DFT results

According to DFT (r2SCAN), an O atom (bonded to 4 Ga; to 3 Ga without the defect; 3.41 Å from the defect) at an O vacancy holding one H (charge -1; as H on metal; the missing O was bonded to 3 Ga; nearest metals Ga at 1.5 Å, Ga at 1.7 Å, Ga at 1.9 Å, Ga at 3.3 Å and Ga at 3.5 Å) in amorphous Ga-Zn oxide (Ga:Zn = 5:1) (remark: not checked against measurements; a learned potential made the glass; metals trap two of the electrons, and in HSE06 such forms are almost never as stable as charge +1; without the cell's charged background, about 0.2 eV higher per unit of positive charge; with the core hole its sign may differ) has an initial-state O 1s binding-energy shift (relative to its element's mean in the defect-free film) of -0.37 eV and an initial-state O 1s binding-energy shift (relative to the same atom without the defect) of -0.07 eV.
At the r²SCAN+rVV10 level, the etch step (*O)3SiF + HF(g) → (*O)2SiF2 + *OH (HF breaking the Si-O back bond) on amorphous SiO2 terminated with free OH groups at 1.4 per nm² (site: Si, initial bonds: F 1.58 Å, O 1.63 Å, O 1.63 Å, O 1.65 Å, bond broken: 1.65 Å, cell area: 1.45 nm²) (remark: one patch of a glass that a learned potential made; one site of one small amorphous model; the surface is metastable, as it has a lower form) shows a highest occupied level of the slab (before the step, relative to vacuum) of -8.04 eV and a lowest unoccupied level of the slab (before the step, relative to vacuum) of -2.21 eV.
According to r²SCAN on HSE06 geometries, Mn_Si in β-Si3N4 in P63/m, #176 (charge +1, spin 1, about Cs symmetry, nucleus: Si with 4 N at 1.72 to 1.78 Å, 3.02 Å from the atom with the most spin) (remark: the isotropic part lacks core polarization) has an isotropic ²⁹Si hyperfine coupling a of -9.06 MHz and an axial ²⁹Si hyperfine coupling b (A∥ = a + 2b) of -1.03 MHz.
According to LAK on r²SCAN geometries, an O atom (neighbours Zn at 1.93 Å (which has 4 O), Zn at 2.02 Å (4 O), Zn at 2.05 Å (4 O), In at 2.26 Å (5 O); 3.93 Å from the defect) at an O vacancy holding one H (charge -1; as H on metal; the missing O was bonded to 3 In and 1 Ga; nearest metals Ga at 1.6 Å, In at 2.2 Å, In at 2.4 Å, In at 2.5 Å and Ga at 3.4 Å) in amorphous indium gallium zinc oxide with an atomic ratio of In:Ga:Zn = 2:1:2 (remark: such values missed their lab check; a learned potential made the glass; the structure isn't a minimum in HSE06; it may ionize in a larger cell; metals trap two of the electrons, and in HSE06 such forms are almost never as stable as charge +1; the sign means little, as η is near 1) has a quadrupole coupling C_Q of ¹⁷O of -2.45 MHz and a field-gradient asymmetry η of 0.90.
At the HSE06 on r²SCAN geometries level, a Zn atom (neighbours O at 1.95, 1.96 and 2.00 Å; H at 1.73 Å; nearest metal Zn at 3.04 Å; 1.73 Å from the defect) at an O vacancy holding two H (charge +1; as two H on metals; the missing O was bonded to 2 In and 2 Zn; nearest metals Zn at 2.1 Å, In at 2.3 Å, In at 2.5 Å, In at 3.0 Å and Zn at 3.3 Å) in amorphous In-Zn oxide (In:Zn = 2:1) (remark: a learned potential made the glass; the structure isn't a minimum in HSE06; this form is never the stable one in HSE06) shows a net s spin on the atom (in its PAW sphere) of -0.002 electrons, a net p spin on the atom (in its PAW sphere) of 0.009 electrons and a net d spin on the atom (in its PAW sphere) of 0.022 electrons.
According to PBE0-D3(BJ)//ωB97X-D3(BJ), the gas-phase dissociative ionization e⁻ + PHCl2 → PCl2⁺ + H + 2 e⁻ (remark: not checked against measurements) has a thermochemical threshold energy at 0 K of 11.60 eV.
At the r²SCAN ΔSCF on r²SCAN+rVV10 geometries level, a Ta atom (bonded to H and 5 Cl) of intact adsorbed TaCl5 on Si(100)-(2×1), with one H on each dimer atom (coverage 0.85 per nm²) (remark: not checked against measurements; less sure, as electrons probably drifted into a level that the hole pulls down; less sure for a transition metal in a compound) shows a core-level Ta 4f7/2 binding-energy shift (relative to Ta bonded to 5 Cl in gaseous TaCl5) of -2.20 eV and a final-state (screening) part of the Ta 4f7/2 shift (relative to Ta bonded to 5 Cl in gaseous TaCl5) of -1.69 eV.
According to hybrid DFT (HSE06), Sr_Hf in baddeleyite-type HfO2 (spin magnetic moments of 1 and 0 μB in charge states -1 and -2, respectively) (remark: one charge is never the lowest (negative U); such energies were too low in their lab check) has a vertical emission energy if radiative (electron capture at charge -1) of 2.96 eV.
At the ωB97M-V//ωB97X-D3(BJ) level, SeOF⁺ formation from gas-phase SeO2F (e⁻ + SeO2F → SeOF⁺ + O + 2e⁻) (remark: not checked against measurements) shows a thermochemical threshold energy at 0 K of 12.24 eV.
According to PBE0-D3(BJ), the gas-phase reaction Ga(hfac)3 → Ga(hfac)2 + hfac (hfac: hexafluoroacetylacetonato) has a shortest Ga-O distance to the leaving ligand in the reactant of 1.960 Å, a longest Ga-O distance to the leaving ligand in the reactant of 1.965 Å, a total Wiberg-Mayer bond order to the leaving ligand of 0.86, a Bader charge on the leaving ligand in the reactant of -0.70 e and an electronic dissociation energy to unrelaxed fragments of 492 kJ/mol.
At the r²SCAN+rVV10 with HSE06 band edges level, B_i in tellurobismuthite (Bi2Te3) (remark: a lower state may be missing; this method missed its lab check on levels) shows a zero phonon line (electron capture at charge +2) of 0.58 eV and a relaxation energy (electron capture at charge +2) of 0.51 eV.
According to DFT (r2SCAN), an O atom (bonded to 2 In and 1 Ga at 1.84 to 2.28 Å) in amorphous In-Ga oxide (In:Ga = 2:1) (defect-free, quenched sample 1) (remark: such values missed their lab check; a learned potential made the glass) has a quadrupole coupling C_Q of ¹⁷O of 4.00 MHz and a field-gradient asymmetry η of 0.31.
At the rev-vdW-DF2 level, the band of the Si-H stretch of SiH bonded to three C (the lower in wavenumber of 2 such; one mode per cell) at the reacting site before the step SiH4(g) → SiH3* + H* (at two bonded surface atoms (bare Si and bare C)) on otherwise hydrogen-covered (11-20) face of 4H-SiC (supercell cross-section 1.1 nm²) shows a mean length of the stretching bonds of 1.505 Å.
At the rev-vdW-DF2 level, Mo((CH3)3CN)2(N(CH3)2)2 adsorbed on Mo(321) precovered with 5.4 Al per nm² (1.67 nm² cell) shows a longest C-N bond length within the adsorbate of 1.51 Å.
According to DFT (r2SCAN), As on B's site in zinc-blende BP in F-43m has a distance from the As atom to its nearest neighbour, P (charge +2) of 2.21 Å, a displacement of the As atom from the lattice site (charge +2) of 0.04 Å, a distance from the As atom to its nearest neighbour, P (charge +1) of 2.22 Å, a displacement of the As atom from the lattice site (charge +1) of 0.01 Å, a distance from the As atom to its nearest neighbour, P (charge 0) of 2.24 Å and a displacement of the As atom from the lattice site (charge 0) of 0.05 Å.
According to r²SCAN+rVV10, trivalent Ge center back-bonded to two Ge atoms and one O atom near the Ge(001)/HfO2 interface (0.4 Å into the Ge from interface 2, the lower (001) face of Ge against HfO2, total charge 0, reaction: Ge• + H2 → Ge-H + H) (remark: one path at one site in one model; the released atom ends up bonded, not free; not checked against measurements) has a reaction energy from separated reactants to separated products of 1.59 eV.
At the CCSD(T)//ωB97X-D3(BJ) level, gas-phase PbCl3 fragmenting into PbCl2 and atomic chlorine (remark: not checked against measurements) shows a bond dissociation energy at 0 K of 0.97 eV.
According to LAK on r²SCAN geometries, an In atom (with a share of the trapped electrons; neighbours O at 2.15, 2.16, 2.21, 2.34 and 2.50 Å; nearest metal In at 3.04 Å; 3.4 Å from the defect) at an O vacancy holding one H (charge -1; as H on metal; the missing O was bonded to 1 In, 1 Ga and 1 Zn; nearest metals Ga at 1.8 Å, Zn at 2.1 Å, In at 2.3 Å, Zn at 2.9 Å and Zn at 3.2 Å) in InGaZnO4 (amorphous, low density, 5.24 g/cm³) (remark: such values missed their lab check, which had only other elements; a learned potential made the glass; it may ionize in a larger cell; metals trap two of the electrons, and in HSE06 such forms are almost never as stable as charge +1; the sign means little, as η is near 1) has a quadrupole coupling C_Q of ¹¹⁵In of 159 MHz and a field-gradient asymmetry η of 0.88.
According to r²SCAN on r²SCAN+rVV10 geometries, an Al atom (in CH3AlCl; bonded to C and Cl, and to 3 O of the surface) of the adsorbed product of the step O-H* + AlMe2Cl → O-AlMeCl* + CH4 on hydroxylated α-Al2O3(0001) (15.3 bridging OH/nm²) (surface coverage 0.73 nm⁻²) (remark: the product may have lower forms) has a Bader charge of Al (ground state) of 2.43 e, a Bader charge of Al (with the core hole, counting its charge) of 2.67 e and an adsorbate's gain of Bader electrons with the core hole (which overstates the charge transfer) of 0.33.
According to HISS, an O vacancy near the interface of a HfO2 and SiO2 bilayer on Si(110), HfO2 outermost (in a-HfO2, 1.5 Å from interface 2, the first SiO2–HfO2 interface, 3-fold Hf-coordinated site) (remark: one site in one model; a lower structure may be missing; the same calculation in HSE06 missed its lab check) has a transition level above valence band of Si (+2/+1) of 0.32 eV.
At the RPBE level, Si on the Ni site at the (101) twin boundary in MnP-type NiSi (solute concentration per unit boundary area: 0.99 nm⁻²) (remark: not checked against measurements; a lower structure may exist) shows a segregation energy from the same sort of site in bulk NiSi (negative if bound) (most stable site) of -1.59 eV.
According to DD-PBE0 on HSE06 geometries, Si_Hf in zircon-type HfSiO4 (spin-1 center in the +2 charge state, symmetry close to C1) (remark: a lower, rearranged state exists) has a net spin on all the Hf atoms of -0.02 electrons, a net spin on all the O atoms of 2.05 electrons and a net spin on all the Si atoms of -0.03 electrons.
At the PBE0-D3(BJ) level, gaseous HfCp2H2 shows a shortest Hf-C distance (centre to ligand) of 2.453 Å, a longest Hf-C distance (centre to ligand) of 2.501 Å, a Hf-H distance (centre to ligand) of 1.843 Å, an intrinsic atomic orbital charge on the central Hf of 1.06 e and a Bader charge on the central Hf of 2.10 e.
At the r²SCAN on r²SCAN+rVV10 geometries level, an N atom (bonded to H and 2 C, and to Ir of the surface) of intact adsorbed HNMe2 on (2×2) phase of fcc-site O on Ir(111) at 1/4 ML coverage (surface coverage 0.98 nm⁻²) shows a Bader charge of N (ground state) of -1.07 e, a Bader charge of N (with the core hole, counting its charge) of -1.17 e and an adsorbate's gain of Bader electrons with the core hole (which overstates the charge transfer) of 0.42.
According to detailed balance with unit sticking on optB88-vdW//rev-vdW-DF2, cyclo[C(CH2CH3)CH2CH2CH2CH]* on Rh(111) (remark: the same calculation in rev-vdW-DF2 missed its lab check on binding energies) has a log10 of the desorption rate constant in s⁻¹ (200 °C) of 2.6, a log10 of the desorption rate constant in s⁻¹ (300 °C) of 5.3 and a log10 of the desorption rate constant in s⁻¹ (400 °C) of 7.1.
According to r²SCAN+rVV10, polar orthorhombic (Pca21) HfO2 with Y on 6.25% of the cation sites, Si on 3.12% of the cation sites and compensating vacancies on 1.56% of the O sites (stress-free, one quasi-random Hf29Y2SiO63 cell, uniform polarization reversal with the polar and spacer layers swapping roles) (remark: includes an atom's hop to another site; another path to the same state is lower) has a volume per cation site (at the transition state) of 35.75 Å³ and a theoretical band gap (at the transition state) of 4.71 eV.
At the r²SCAN+rVV10 level, Ti adatom on freestanding N-doped divacancy graphene with 4 N atoms substituted at the vacancy edge (at the transition state for crossing the sheet) (remark: the spin state depends on the k-mesh) shows a Hirshfeld moment of Ti of 1.32 μB and a net spin moment of 2 μB.
At the PBE0-D3(BJ)/SMD//B3LYP-D4 with no outer waters level, the aqueous conversion of [Cd(OH)(H2O)5]⁺ (octahedral, singlet) to [Cd(OH)(H2O)4]⁺ (trigonal bipyramidal, singlet) (balanced by liquid water) (remark: not checked against measurements) shows a standard Gibbs energy change at 25 °C of -2.7 kJ/mol.
According to r²SCAN ΔSCF on r²SCAN+rVV10 geometries, an In atom (in CH3In; bonded to C, and to N and Ga of the surface) of reacted InMe3 (split into CH3In (on Ga and N), CH3 (on N) and CH3 (on Ga)) on bare (10-10) face of GaN (surface coverage 1.01 nm⁻²) (remark: its lab check passed, but had no case like this; its calibration, in a metal, may not carry over; other products may be lower) has a core-level In 3d5/2 binding energy (from the vacuum level of the adsorbate-free surface, calibrated to one measured line) of 449.91 eV.
At the DFT (r2SCAN) level, S substituting for Si at the metastable form of the coincidence interface of C54 TiSi2(001) with N-terminated wurtzite AlN(000-1) (solute coverage of one atom per 0.79 nm², surface unit cells matched 4:9, relative rotation 0.1°, 2.5% and 1.9% strain on AlN, a < b < c setting) (remark: not checked against measurements; an idealized interface, with no sites tried inside the AlN; the clean interface may be only metastable; the solute relaxes over 1 Å off that site) shows a segregation energy from a substitutional site in bulk TiSi2 (negative if bound) (most stable site) of -0.61 eV.
At the harmonic transition-state theory on RPBE//rev-vdW-DF2 level, N(CH3)3 transfer from adsorbed Al(N(CH3)3) to the Al-terminated Al3Ti(110) surface leaving an adsorbed Al atom shows a log10 of the forward rate constant in s⁻¹ (200 °C) of 9.9, a log10 of the forward rate constant in s⁻¹ (300 °C) of 10.6, a log10 of the forward rate constant in s⁻¹ (400 °C) of 11.0 and a log10 of the backward rate constant in s⁻¹ (300 °C, per site at unit coverages) of 10.4.
At the BEEF-vdW on rev-vdW-DF2 geometries level, an ordered monolayer of the phosphonic acid C2H7O3P (R-PO(OH)2 → RPO3H* + ½ H2, R = ethyl) on bare TiN(100) (3.2 molecules per nm², 2 per cell) (remark: this kind of calculation missed its lab check; such changes were mostly too negative) shows a change in work function on coating of 0.47 eV.